## Sr<sub>7</sub>Au<sub>5</sub> [C2/m]
r²SCAN results
bulk modulus B<sub>0</sub>: 28 GPa

## SrMo<sub>6</sub>Te<sub>6</sub> [P-6]
r²SCAN results
modulus of rigidity: 24 GPa
elastic modulus (E): 59 GPa